Computed values

r²SCAN gives HfThN2 (I41/amd) a magnetic moment of 0.00 μB per atom.